Relaxed structures from a DFT study of dicobalt hexacarbonyl tert-butylacetylene adsorbed on amorphous SiO2 with 4.1 Si-CH3 per nm²

They can include metastable forms and reference structures, such as a clean host or a free molecule. Learned potentials proposed many of the starting structures, and made any amorphous part.

A slab (C18Co2H34O60Si29), relaxed in r2SCAN+rVV10 with the first 34 atoms held:
143
Lattice="12.0481 0 0 -0.1842 12.0409 0 0 0 35" pbc="T T F"
H 6.495 8.504 5
H 1.397 2.37 5.221
H 5.891 4.253 5.189
H 11.44 11.547 5.236
O 0.269 11.591 5.618
O 0.771 2.226 5.933
O 8.161 3.645 6.092
H 10.633 4.226 6.212
Si 6.606 3.958 6.436
Si 6.571 8.685 6.449
Si 0.771 0.764 6.654
O 7.192 10.182 6.744
H 2.94 4.14 6.884
Si 9.444 3.98 7.027
O 5.941 2.668 7.147
O 7.549 7.546 7.092
O 5.076 8.57 7.086
O 2.237 0.405 7.21
O 6.488 5.182 7.481
O 9.145 0.083 7.704
O 11.695 0.874 7.784
O 9.067 5.368 7.81
O 3.884 10.753 7.875
O 9.703 2.679 7.951
Si 7.654 6.183 7.968
Si 7.948 10.878 8
Si 3.326 0.06 8.346
Si 10.2 1.178 8.301
Si 4.285 9.267 8.312
O 8.806 9.659 8.647
O 2.967 8.441 8.835
O 6.863 11.426 9.101
O 5.329 9.28 9.562
O 2.308 11.819 9.685
Si 2.996 4.304 8.335
O 2.984 5.899 8.478
O 4.468 1.165 8.658
Si 5.357 2.518 8.667
O 4.366 3.745 8.985
O 1.777 3.631 9.171
O 7.33 6.45 9.529
Si 2.846 7.03 9.593
O 6.512 2.617 9.818
O 10.335 1.09 9.901
Si 9.22 9.482 10.205
O 1.419 6.82 10.34
O 10.699 10.042 10.447
O 11.706 3.275 10.585
O 4.144 7.025 10.58
Si 1.276 3.343 10.688
O 9.04 7.97 10.715
Si 7.107 11.456 10.709
O 9.014 3.141 10.83
Si 10.439 2.334 10.938
Si 4.979 8.393 10.911
Si 7.57 2.401 11.032
Si 7.703 7.083 10.965
Si 2.019 0.324 11.127
O 7.935 0.836 11.061
O 8.196 10.349 11.094
O 1.972 1.957 11.212
O 0.332 11.862 11.347
O 6.419 7.955 11.51
O 1.655 4.598 11.682
O 5.881 11.235 11.739
Si 1.17 6.16 11.808
O 3.966 9.249 11.839
Si 11.454 10.616 11.752
O 8.057 5.995 12.083
O 0.345 9.374 12.197
O 2.784 11.665 12.245
O 10.741 1.774 12.411
O 11.722 6.212 12.445
O 7.042 2.703 12.542
O 1.956 7.206 12.799
Si 3.38 10.31 12.916
O 10.415 11.2 12.868
H 10.386 4.315 13.185
H 8.897 3.463 13.295
Si 1.166 8.554 13.324
Si 6.008 11.18 13.397
Si 10.326 0.659 13.515
Si 8.568 5.856 13.636
H 7.143 9.06 13.557
H 8.324 10.343 13.743
C 9.464 4.248 13.763
O 8.766 0.978 13.856
Si 7.35 1.804 13.909
O 2.281 9.578 13.867
O 4.569 10.657 13.927
O 6.231 0.645 13.959
Si 11.325 6.656 14.006
O 9.735 6.968 13.997
C 7.313 10.041 14.001
O 0.066 8.049 14.39
H 6.286 5.498 14.495
H 6.797 7.18 14.676
H 0.362 0.687 14.803
H 9.717 3.961 14.782
C 7.127 6.141 14.756
H 11.959 4.392 14.854
C 11.349 0.816 15.031
H 7.239 9.947 15.086
C 11.956 5.414 15.227
H 11.218 1.793 15.501
C 7.103 2.758 15.459
H 6.071 3.115 15.493
H 0.936 5.685 15.478
H 7.763 3.602 15.621
H 4.914 9.079 15.589
H 11.067 0.052 15.759
H 7.389 5.96 15.8
H 11.38 5.441 16.155
H 2.343 7.743 16.223
O 3.964 0.731 16.265
H 7.233 2.061 16.291
H 1.924 10.282 16.369
C 4.869 9.23 16.655
C 4.348 11.976 16.854
O 7.946 11.657 17.161
C 2.141 7.684 17.294
O 8.529 8.369 17.336
H 1.069 7.528 17.43
C 1.734 10.145 17.435
C 6.882 11.307 17.402
H 0.671 9.929 17.569
O 5.148 5.612 17.725
H 2.666 6.82 17.704
C 7.44 8.392 17.685
C 4.01 9.233 17.683
Co 5.229 10.775 17.783
C 5.36 6.722 17.913
C 2.565 8.982 17.998
H 1.963 11.076 17.956
Co 5.728 8.408 18.188
C 4.904 11.346 19.442
C 2.326 8.855 19.501
H 1.264 8.692 19.697
H 2.881 8.011 19.914
C 5.696 8.472 19.968
H 2.634 9.759 20.029
O 4.681 11.719 20.498
O 5.667 8.526 21.108

A slab (C18Co2H34O60Si29), relaxed in r2SCAN+rVV10 with the first 34 atoms held:
143
Lattice="12.0481 0 0 -0.1842 12.0409 0 0 0 35" pbc="T T F"
H 6.495 8.504 5
H 1.397 2.37 5.221
H 5.891 4.253 5.189
H 11.44 11.547 5.236
O 0.269 11.591 5.618
O 0.771 2.226 5.933
O 8.161 3.645 6.092
H 10.633 4.226 6.212
Si 6.606 3.958 6.436
Si 6.571 8.685 6.449
Si 0.771 0.764 6.654
O 7.192 10.182 6.744
H 2.94 4.14 6.884
Si 9.444 3.98 7.027
O 5.941 2.668 7.147
O 7.549 7.546 7.092
O 5.076 8.57 7.086
O 2.237 0.405 7.21
O 6.488 5.182 7.481
O 9.145 0.083 7.704
O 11.695 0.874 7.784
O 9.067 5.368 7.81
O 3.884 10.753 7.875
O 9.703 2.679 7.951
Si 7.654 6.183 7.968
Si 7.948 10.878 8
Si 3.326 0.06 8.346
Si 10.2 1.178 8.301
Si 4.285 9.267 8.312
O 8.806 9.659 8.647
O 2.967 8.441 8.835
O 6.863 11.426 9.101
O 5.329 9.28 9.562
O 2.308 11.819 9.685
Si 2.994 4.305 8.335
O 2.982 5.899 8.477
O 4.468 1.165 8.659
Si 5.355 2.519 8.666
O 4.365 3.746 8.984
O 1.778 3.628 9.173
O 7.336 6.453 9.529
Si 2.848 7.029 9.593
O 6.511 2.622 9.814
O 10.332 1.087 9.902
Si 9.227 9.485 10.203
O 1.422 6.817 10.342
O 10.707 10.048 10.441
O 11.708 3.27 10.588
O 4.151 7.023 10.575
Si 1.279 3.34 10.691
O 9.048 7.975 10.716
Si 7.106 11.454 10.709
O 9.013 3.141 10.824
Si 10.437 2.333 10.937
Si 4.986 8.39 10.911
Si 7.567 2.407 11.029
Si 7.71 7.088 10.966
Si 2.029 0.32 11.132
O 7.92 0.839 11.067
O 8.207 10.357 11.089
O 1.976 1.954 11.217
O 0.345 11.854 11.367
O 6.427 7.96 11.512
O 1.657 4.596 11.684
O 5.882 11.214 11.738
Si 1.174 6.158 11.812
O 3.969 9.241 11.84
Si 11.456 10.611 11.756
O 8.069 5.998 12.082
O 0.329 9.36 12.207
O 2.806 11.666 12.245
O 10.728 1.772 12.41
O 7.043 2.72 12.538
O 11.727 6.207 12.454
O 1.96 7.209 12.796
Si 3.391 10.302 12.917
O 10.408 11.198 12.863
H 10.386 4.312 13.191
H 8.895 3.463 13.295
Si 1.167 8.55 13.33
Si 6.006 11.185 13.396
Si 10.311 0.655 13.51
Si 8.57 5.855 13.638
H 8.323 10.326 13.608
C 9.462 4.246 13.766
H 7.108 9.071 13.77
O 6.199 0.665 13.925
O 8.748 0.969 13.85
Si 7.337 1.808 13.898
O 2.273 9.591 13.86
O 4.576 10.642 13.939
Si 11.329 6.649 14.016
O 9.738 6.964 14.008
C 7.346 10.104 14.026
O 0.075 8.039 14.403
H 6.301 5.446 14.487
H 6.736 7.147 14.614
C 7.113 6.13 14.74
H 0.341 0.676 14.803
H 9.712 3.957 14.785
H 11.931 4.38 14.873
C 11.328 0.815 15.028
H 7.401 10.183 15.114
C 11.953 5.405 15.237
H 11.204 1.794 15.495
C 7.104 2.74 15.464
H 6.072 3.097 15.516
H 0.94 5.659 15.47
H 7.766 3.582 15.632
H 11.043 0.057 15.76
H 7.362 5.999 15.794
H 2.847 11.311 15.817
O 2.731 7.338 16.128
H 5.249 9.177 16.071
H 11.389 5.449 16.172
H 7.239 2.029 16.283
H 5.77 11.727 16.466
C 2.475 8.219 16.811
C 2.894 11.004 16.848
H 6.635 8.858 17.133
C 5.556 9.028 17.108
O 11.291 9.823 17.116
C 0.342 9.718 17.408
H 5.067 8.132 17.492
H 7.094 11.226 17.54
C 6.027 11.461 17.493
Co 2.067 9.566 17.847
C 3.756 10.572 17.782
O 4.036 2.331 17.985
C 5.209 10.251 17.972
H 6.03 0.288 18.128
C 3.514 1.341 18.219
O 11.982 0.822 18.34
C 1.008 0.435 18.405
Co 2.495 11.879 18.537
C 5.544 9.95 19.431
C 2.126 8.796 19.453
H 6.596 9.669 19.521
H 4.94 9.125 19.812
H 5.374 10.823 20.063
C 2.758 11.652 20.288
O 2.176 8.309 20.486
O 2.924 11.51 21.409
